First-principles data

ωB97X-D3(BJ) run on gas-phase protolysis WH2Cp2 + PH3 → WH2(PH2)Cp + CpH finished: first reactant's reacting W–C bond length = 2.22 Å, BO_Mayer(W–C) of the reacting bond in reactant 1 = 2.46, W Hirshfeld charge (first reactant) = 0.17 e, length of the reacting H–P bond in the second reactant = 1.42 Å, Mayer bond index for the H-P bond that reacts in the second reactant = 0.98